DFT results

tetragonal K3RbS2 (space group P-4m2, #115); r2SCAN + spin-orbit coupling; spin-splitting energy ΔE (VB): 0.00 meV; CB spin splitting: 0.00 meV
NaSr3IrO6 (space group R-3c); DFT (r2SCAN); mn* parallel to the (001) plane: 3.2 m_e; electron effective mass along c: 4.6 m_e
tetragonal InPd2O4 (space group I4_1/a, #88); DFT (r2SCAN); O quadrupolar coupling constant CQ (absolute value): 4.59 MHz; highest pure quadrupole resonance frequency of oxygen: 1.34 MHz
ScMgZnAl (space group F-43m); DFT (r2SCAN); avg. Bader charge (Sc): 1.31 e; avg. Bader charge (Mg): 1.55 e; avg. Bader charge (Zn): -1.28 e; avg. Bader charge (Al): -1.58 e